Calculated properties

* rhombohedral ClSc (space group R-3m), 2D sheet, thickness of 3 layers: r²SCAN+D3(BJ) density of states within about 0.2 eV of the Fermi level 1.630 states/eV per atom
* monoclinic ordered WSe1.5Te0.5 (space group Pm), 2D sheet, thickness of 2 layers: DFT (LDA) density of states within about 0.2 eV of the Fermi level 0.170 states/eV per atom
* orthorhombic Ru2V3W (space group Cmmm), (010) surface, thickness t = 19.1 Å: r²SCAN+SOC density of states within about 0.2 eV of the Fermi level 0.735 states/eV per atom
* cubic AgInLaMg (space group F-43m), (110) surface, thickness t = 12.9 Å: optB86b-vdW density of states within about 0.2 eV of the Fermi level 0.589 states/eV per atom
* cubic CoGeSn (space group F-43m), (110) surface, thickness t = 10.4 Å: DFT (r2SCAN) (remark: doubtful: the k-mesh, or the interpolation on it, may be too coarse) density of states within about 0.2 eV of the Fermi level 0.666 states/eV per atom
* tetragonal Al5CuIr4 (space group P4/mmm), (110) surface, thickness t = 6.3 Å: hybrid DFT (HSE06) density of states within about 0.2 eV of the Fermi level 0.368 states/eV per atom
* orthorhombic NZnZr3 (space group Cmcm): DFT (r2SCAN) density of states within about 0.2 eV of the Fermi level 0.649 states/eV per atom
* monoclinic NiPd (space group C2/m), (001) surface, thickness t = 4.3 Å: DFT (PBEsol) density of states within about 0.2 eV of the Fermi level 1.682 states/eV per atom, spin polarisation near the Fermi level -68.69 %, largest spin moment on one atom 0.803 μB
* NbPt3Al2 (space group P4/mmm), (101) surface, 5.5 Å film: hybrid DFT (HSE06) density of states within about 0.2 eV of the Fermi level 0.321 states/eV per atom
* monoclinic Ba2Bi2In3 (space group C2/m), (100) surface, thickness t = 5.8 Å: hybrid DFT (HSE06) density of states within about 0.2 eV of the Fermi level 0.268 states/eV per atom
* AgIn2Sn2 (space group I4mm), (100) surface, 13.0 Å film: DFT (LDA) density of states within about 0.2 eV of the Fermi level 0.462 states/eV per atom
* L12 Rh3V: r²SCAN+D3(BJ) density of states within about 0.2 eV of the Fermi level 0.553 states/eV per atom, mean Fermi velocity 5.120 10⁵ m/s